Simulation summary

| compound | system | theory | remark | quadrupole coupling C_Q of ⁷¹Ga [MHz] | field-gradient asymmetry η |
|---|---|---|---|---|---|
| low-density amorphous structure of InGaZnO₄ at 5.53 grams per cubic centimetre | Ga atom (bonded to 4 O; 3.62 Å from the defect) at interstitial H (charge -1; as a hydroxyl; nearest metals Ga at 2.4 Å, In at 2.8 Å, In at 2.8 Å, Ga at 2.9 Å and Zn at 2.9 Å) | DFT (r2SCAN) | such values missed their lab check; a learned potential made the glass; it may ionize in a larger cell; metals trap two of the electrons, and in HSE06 such forms are almost never as stable as charge +1; includes a lasting rearrangement of the glass; the sign means little, as η is near 1 | 14.9 | 0.96 |